Computed values

Compound	Symmetry	Theory	Result
Y2Co2Zn3	C2/m	r2SCAN + spin-orbit coupling	orbital moments (spins along [1 0 −0.89], Y) -0.008 μB; orbital moments (spins along [1 0 −0.89], Co) 0.073 μB; orbital moments (spins along b, Y) -0.006 μB
FePd4CuGa2	P4/mmm	r2SCAN + spin-orbit coupling	orbital moments (spins along c, Fe) 0.045 μB; orbital moments (spins along a, Fe) 0.052 μB
FePt3	Pmmn	r2SCAN + spin-orbit coupling	orbital moments (spins along a, Fe) 0.091 μB; orbital moments (spins along b, Fe) 0.084 μB
TiVSe2I2	Imm2	r2SCAN + spin-orbit coupling	orbital moments (spins along a, V) 0.005 μB
FeRh2Ir	Cmmm	r2SCAN + spin-orbit coupling	orbital moments (spins along c, Fe) 0.064 μB; orbital moments (spins along b, Fe) 0.065 μB
RbGeVSe3	P21/m	r2SCAN + spin-orbit coupling	orbital moments (spins along c, V) -0.016 μB
La2Mg2Ni15	R-3m	r2SCAN + spin-orbit coupling	orbital moments (spins along c, La) -0.009 μB; orbital moments (spins along a, La) -0.007 μB
Fe2TaS3	P21/m	r2SCAN + spin-orbit coupling	orbital moments (spins along [1 0 −0.93], Ta) -0.041 μB
SrCuCrSe3	Cmcm	r2SCAN + spin-orbit coupling	orbital moments (spins along b, Cr) 0.001 μB; orbital moments (spins along a, Cr) -0.004 μB
CoPd6Au	P4/mmm	r2SCAN + spin-orbit coupling	orbital moments (spins along c, Au) 0.018 μB; orbital moments (spins along a, Au) 0.007 μB
CoSn	P63/mmc	r2SCAN + spin-orbit coupling	orbital moments (spins along [210], Sn) 0.000 μB; orbital moments (spins along b, Sn) -0.003 μB
NbFePt4	C2/m	r2SCAN + spin-orbit coupling	orbital moments (spins along [−0.13 0 1], Nb) -0.018 μB; orbital moments (spins along [−0.13 0 1], Fe) 0.061 μB; orbital moments (spins along [1 0 0.44], Nb) -0.019 μB; orbital moments (spins along [1 0 0.44], Fe) 0.052 μB
Na2LiMnAs2	Ibam	r2SCAN + spin-orbit coupling	orbital moments (spins along c, Mn) 0.020 μB; orbital moments (spins along c, As) 0.014 μB; orbital moments (spins along a, Mn) 0.020 μB; orbital moments (spins along a, As) 0.012 μB
Ca2CoC	I-42d	r2SCAN + spin-orbit coupling	orbital moments (spins along [0 1 0.20], Co) 0.045 μB; orbital moments (spins along a, Co) 0.045 μB
YBi2FeO6	R3	r2SCAN + spin-orbit coupling	orbital moments (spins along [−0.18 −0.21 1], Fe) 0.015 μB; orbital moments (spins along [−0.17 1 0.02], Fe) 0.016 μB
Mg2MnPd4Sb	R-3m	r2SCAN + spin-orbit coupling	orbital moments (spins along c, Mn) 0.011 μB; orbital moments (spins along a, Mn) 0.013 μB
Li4CrOsO6	C2	r2SCAN + spin-orbit coupling	orbital moments (spins along [104], Cr) -0.022 μB; orbital moments (spins along [104], Os) -0.078 μB; orbital moments (spins along b, Os) -0.067 μB
VCoRhGe	I-4m2	r2SCAN + spin-orbit coupling	orbital moments (spins along c, Co) 0.035 μB; orbital moments (spins along a, Co) 0.036 μB
MnRhTiS4	Cm	r2SCAN + spin-orbit coupling	orbital moments (spins along [−0.56 0 1], Mn) 0.006 μB; orbital moments (spins along [−0.56 0 1], Rh) 0.020 μB; orbital moments (spins along [−0.56 0 1], Ti) 0.000 μB; orbital moments (spins along b, Mn) 0.003 μB; orbital moments (spins along b, Rh) 0.022 μB
Hf4VSn3	I4/mcm	r2SCAN + spin-orbit coupling	orbital moments (spins along c, V) -0.140 μB
Zr2Cr2Si2C	C2/m	r2SCAN + spin-orbit coupling	orbital moments (spins along [0.05 0 1], Cr) -0.004 μB; orbital moments (spins along b, Cr) -0.005 μB
FePd14Al	P4/mmm	r2SCAN + spin-orbit coupling	orbital moments (spins along c, Fe) 0.055 μB; orbital moments (spins along a, Fe) 0.061 μB
Ca2FeO3Br	P4/nmm	r2SCAN + spin-orbit coupling	orbital moments (spins along c, Fe) 0.016 μB; orbital moments (spins along [110], Fe) 0.016 μB
SrRuTaO6	P312	r2SCAN + spin-orbit coupling	orbital moments (spins along c, Ru) -0.017 μB; orbital moments (spins along a, Ru) -0.018 μB
Ni4Pt5	I4/mmm	r2SCAN + spin-orbit coupling	orbital moments (spins along c, Ni) 0.014 μB; orbital moments (spins along a, Ni) -0.001 μB
Mn3InSb5	P6/mmm	r2SCAN + spin-orbit coupling	orbital moments (spins along c, Mn) 0.019 μB; orbital moments (spins along a, Mn) 0.050 μB
FePd8Zn2	Immm	r2SCAN + spin-orbit coupling	orbital moments (spins along a, Fe) 0.066 μB; orbital moments (spins along c, Fe) 0.062 μB
Fe2CoPd9	P4/mmm	r2SCAN + spin-orbit coupling	orbital moments (spins along c, Fe) 0.066 μB; orbital moments (spins along a, Fe) 0.064 μB; orbital moments (spins along a, Co) 0.095 μB
Sc2Fe3Ru	P63/mmc	r2SCAN + spin-orbit coupling	orbital moments (spins along c, Fe) 0.046 μB; orbital moments (spins along c, Ru) 0.022 μB; orbital moments (spins along a, Fe) 0.048 μB
Ni2Pd4Zn	C2/m	r2SCAN + spin-orbit coupling	orbital moments (spins along [1 0 −0.23], Ni) 0.088 μB
Hf2ZrTaFe8	P3m1	r2SCAN + spin-orbit coupling	orbital moments (spins along c, Zr) -0.052 μB; orbital moments (spins along c, Ta) 0.017 μB; orbital moments (spins along a, Zr) -0.032 μB; orbital moments (spins along a, Ta) 0.000 μB
NbFeIrGa	F-43m	r2SCAN + spin-orbit coupling	orbital moments (spins along c, Fe) 0.043 μB; orbital moments (spins along c, Ir) 0.026 μB; orbital moments (spins along a, Fe) 0.032 μB; orbital moments (spins along a, Ir) 0.006 μB